Formula	Functional	Remark	Reaction energy (each species adsorbed separately) [eV]
RuO3(OH)* + H* → RuO3* + H2O* on Ru(10-15)	r2SCAN+rVV10//rev-vdW-DF2	this method puts whole depositions too far uphill	0.24